DFT results

[DFT-r2SCAN] Cu12Sb3AsS16 (space group Amm2), (011) surface, ending in Cu6SbAs over 2 S and, on the other side, ending in 7 S over S: average surface energy of the two slab faces = 0.33 J m⁻², mean direction-averaged surface stress (tensile positive) = 0.5 N/m
[DFT-r2SCAN] Sr3Hg2 (space group P4/mbm), (100) surface, ending in Sr over Hg and, on the other side, ending in Hg over Sr: average surface energy of the two slab faces = 0.51 J m⁻², mean direction-averaged surface stress (tensile positive) = 0.5 N/m
[DFT-r2SCAN] orthorhombic hafnium zirconium nitride (HfZr2N) (space group No. 36), (021) surface plane, Zr-terminated, with Zr and Zr beneath and, on the other side, Hf-terminated, with Hf and N beneath: average surface energy of the two slab faces = 2.18 J m⁻², mean direction-averaged surface stress (tensile positive) = 2.2 N/m
[r2SCAN+rVV10] tetragonal copper indium tin selenide (CuInSnSe4) (space group No. 82), (001) surface plane, Sn-terminated, with 2 Se beneath and, on the other side, terminated by 2 Se, with CuIn beneath: average surface energy of the two slab faces = 0.62 J m⁻², mean direction-averaged surface stress (tensile positive) = 1.1 N/m
[DFT-r2SCAN] hexagonal Lu-Cu-In compound LuCuIn (space group No. 189), (0001) surface plane, Lu3Cu-terminated, with Cu2In3 beneath and, on the other side, Cu2In3-terminated, with Lu3Cu beneath: average surface energy of the two slab faces = 1.40 J m⁻², mean direction-averaged surface stress (tensile positive) = 1.4 N/m
[DFT-r2SCAN] hexagonal scandium rhodium telluride (Sc6RhTe2) (space group No. 189), (11-20) surface plane, Sc-terminated, with 2 Sc beneath and, on the other side, Sc-terminated, with 2 Sc and RhTe2 beneath: average surface energy of the two slab faces = 0.98 J m⁻², mean direction-averaged surface stress (tensile positive) = 0.0 N/m
[DFT-r2SCAN] tetragonal lanthanum silver silicide (LaAg2Si2) (space group No. 139), (001) surface plane, terminated by 2 Ag, with Si beneath and, on the other side, Si-terminated, with La beneath: average surface energy of the two slab faces = 1.30 J m⁻², mean direction-averaged surface stress (tensile positive) = 0.7 N/m
[DFT-r2SCAN] monoclinic niobium oxide (Nb6O) (space group No. 12), (010) surface plane, Nb2O-terminated, with 2 Nb beneath and, on the other side, terminated by 2 Nb, with 2 Nb beneath: average surface energy of the two slab faces = 2.62 J m⁻², mean direction-averaged surface stress (tensile positive) = 1.0 N/m
[DFT-r2SCAN] tetragonal CuInSiS4 (space group No. 82), (110) surface plane, S-terminated, with Si beneath and, on the other side, S-terminated, with CuIn beneath: average surface energy of the two slab faces = 0.58 J m⁻², filled surface-state position with respect to the VB maximum = 0.24 eV, E_CBM − E_SS (lowest unoccupied surface state) = 0.12 eV, mean direction-averaged surface stress (tensile positive) = 0.4 N/m
[DFT-r2SCAN] rhombohedral Y-Zr-Zn compound Y2Zr3Zn2 (space group No. 160), (10-11) surface plane, terminated by a half layer of Zr, with Y beneath and, on the other side, terminated by a half layer of Zr, with Zn and Y beneath: average surface energy of the two slab faces = 1.57 J m⁻², mean direction-averaged surface stress (tensile positive) = 1.5 N/m
[DFT-r2SCAN] cubic barium silicide (Ba4Si23) (space group No. 223), (100) surface plane, Ba3Si6-terminated, with 2 Si beneath and, on the other side, terminated by 2 Si, with 4 Si beneath: average surface energy of the two slab faces = 0.56 J m⁻², mean direction-averaged surface stress (tensile positive) = 0.9 N/m
[r2SCAN+rVV10] tetragonal AgCuHgSnSe4 (space group No. 82), (001) surface plane, terminated by Ag (out of AgHg), with 2 Se beneath and, on the other side, terminated by Hg (out of AgHg), with 2 Se beneath: average surface energy of the two slab faces = 0.51 J m⁻², mean direction-averaged surface stress (tensile positive) = 0.0 N/m
[DFT-r2SCAN] ZrRuAs (space group P-62m), (10-10) surface, ending in ZrRuAs over Ru and, on the other side, ending in Ru over As: average surface energy of the two slab faces = 1.94 J m⁻², mean direction-averaged surface stress (tensile positive) = 3.3 N/m
[DFT-r2SCAN] tetragonal Sc4GeTe3 (space group No. 139), (001) surface plane, Sc-terminated, with 2 Te beneath and, on the other side, Sc2GeTe-terminated, with Sc beneath: average surface energy of the two slab faces = 0.52 J m⁻², mean direction-averaged surface stress (tensile positive) = 1.7 N/m
[DFT-r2SCAN] cubic calcium iridium oxide (Ca2Ir2O7) (space group No. 227), (110) surface plane, terminated by 2 O, with CaIr beneath and, on the other side, CaIrO3-terminated, with 2 O beneath: average surface energy of the two slab faces = 1.54 J m⁻², mean direction-averaged surface stress (tensile positive) = 0.6 N/m
[DFT-r2SCAN] Y2CuO4 (space group Cmce), (111) surface, ending in O over 2 Cu and, on the other side, ending in 2 O over 2 Y: average surface energy of the two slab faces = 1.26 J m⁻², filled surface-state position with respect to the VB maximum = 0.19 eV, E_CBM − E_SS (lowest unoccupied surface state) = 0.15 eV, mean direction-averaged surface stress (tensile positive) = 2.2 N/m